{"compound": "corundum-type Ga2O3", "system": "substitutional Si impurity at the Ga site, substitution level 1/16", "method": "AM05", "remark": "doubtful: it includes the strain energy of another functional's geometry", "substitution energy [eV]": -0.33}
{"compound": "Zr4WC5", "space_group": "R-3m", "system": "substitutional Hf impurity at the Zr site (site 1 of 2), substitution level 1/16", "method": "PET-OMat-S (machine-learned potential)", "substitution energy [eV]": -0.17}
{"compound": "SiO2", "space_group": "I4_1/amd", "system": "substitutional B impurity at the Si site, substitution level 1/10", "method": "PBE+D3", "remark": "doubtful: it includes the strain energy of another functional's geometry", "substitution energy [eV]": 5.26}
{"compound": "Ga4TeSe2S", "space_group": "P3m1", "system": "substitutional Sb impurity at the Te site, substitution level 1/4", "method": "PET-OMat-S+D3(BJ) (machine-learned potential)", "substitution energy [eV]": 1.05}